{"formula": "SnMnZnCuSe4", "sg": "I-4", "xc": "r2SCAN+rVV10", "F_vib(50 K) [meV atom⁻¹]": 23, "F_vib(100 K) [meV atom⁻¹]": 17, "F_vib(200 K) [meV atom⁻¹]": -9, "F_vib(298 K) [meV atom⁻¹]": -46, "F_vib(600 K) [meV atom⁻¹]": -203, "F_vib(1000 K) [meV atom⁻¹]": -472}
{"formula": "wurtzite-kesterite ZnAg2SiS4", "xc": "DFT-r2SCAN", "largest squared electromechanical coupling factor for thickness-shear vibration [%]": 3.0, "maximum effective transverse piezoelectric stress constant of a clamped thin film [C/m2]": 0.34, "highest piezoelectric harvester figure of merit [GPa]": 1.5}
{"formula": "GaPt2Hf2Sb", "sg": "I-42d", "xc": "DFT-r2SCAN", "static dielectric constant ε_0": 19}
{"formula": "InFeCe3S7", "sg": "P63", "case": "300 K", "xc": "DFT-r2SCAN", "frequency at 50% cumulative lattice thermal conductivity [cm^-1]": 31, "frequency at 90% cumulative lattice thermal conductivity [cm^-1]": 83}